Co [Fm-3m], (001) surface, 3.5 Å film by PBEsol => work function 4.76 eV; vs observed: Co (fcc, Fm-3m): work function = 5 eV
PdSi [#198], (001) surface, 9.8 Å film by PBE => work function 4.59 eV
ordered ZrSi$_{0.5}$Ge$_{0.5}$ [#31], (100) surface, 7.6 Å film by PBEsol => work function 3.59 eV
LuNi$_2$B$_2$C [#139], (100) surface, 6.9 Å film by PBEsol => work function 4.37 eV
FeTi2S4 [C2/m], (001) surface, 5.1 Å film by vdW-DF-C09 => work function 5.10 eV
Pt$_2$CuAl$_6$ [#139], (100) surface, 8.3 Å film by r2SCAN => work function 4.53 eV
Ni$_2$TlS$_2$ [#139], (101) surface, 10.7 Å film by LDA => work function 4.95 eV
FeCoNi [I4mm], (100) surface, 3.7 Å film by LDA => work function 4.34 eV
CoSn$_2$, (101) film, about 8 Å thick, with Bi for the outermost Sn by r2SCAN => work function 4.05 eV
AuCuSn$_2$ [#58], (001) surface, 4.3 Å film by PBEsol => work function 4.47 eV
BaZrGe$_2$ [#31], (100) surface, 7.8 Å film by LDA => work function 3.04 eV
Co$_3$Si [#194], (0001) surface, 3.9 Å film by r2SCAN+rVV10 => work function 4.97 eV
CoCuAl [I4mm], (110) surface, 6.0 Å film by r2SCAN (remark: doubtful) => work function 4.79 eV
TaSi [P63/mmc], (0001) surface, 9.8 Å film by LDA => work function 4.79 eV
Hf2Si [I4/mcm], (101) surface, 10.0 Å film by r2SCAN => work function 3.41 eV
Cu2Sb-type MnAlGe [#129], (100) surface, 9.6 Å film by PBE => work function 4.54 eV